First-principles data

| crystal | symmetry | method | energy of mixing from AgZn2AlS4 and AgCd2AlS4 in the I-42m structure [meV/atom] |
|---|---|---|---|
| AgAlCdS4Zn | I-4 | CAM-B3LYP | -1.593 |